Simulation summary

We ran r2SCAN+rVV10 on CsBa2LaBr8 (space group Pmmm) and found that its ΔE(VB1–VB2) is 0.28 eV.

When C9H7FN2O (space group P212121, #19) is calculated with r2SCAN+rVV10, the ΔE(VB1–VB2) is 0.00 eV.